formula  space group  expt.  method  calculated electronic band gap [eV]
Mg10NbV5O16  Cm, #8  -  r2SCAN+U  1.65
Sr2GeO3  P63, #173  -  r²SCAN  3.02
CoInIrS4  C2/m, #12  -  r2SCAN+rVV10  0.19
CuFeVO5  Pnma  -  HSE  3.20
Zn2MoO5  Pnnm, #58  -  r²SCAN  2.24
post-spinel trimanganese tetraoxide  -  -  r2SCAN+U  1.26
Li2CoP4O12  P-1, #2  -  HSE  5.08
Sc2ZrO4F2  Pbca  -  HSE  5.22
NaBiO2  C2/c, #15  -  G0W0 with spin-orbit coupling  2.55
BaMgTe2  I4/mcm, #140  -  HSE  1.97
TiWN3  C2/c, #15  -  r²SCAN  0.00
Sc3AsO6  Pbca, #61  -  r2SCAN+rVV10  2.69
As5F3  P-3  -  HSE  2.20
Pb3In4O12  R3  -  HSE  1.18
TiO2  Pnma  TiO2 (anatase, I41/amd): band gap = 3.2 eV (bulk)  r²SCAN  3.56
Tl5Te2I  I4/mcm, #140  -  HSE  0.69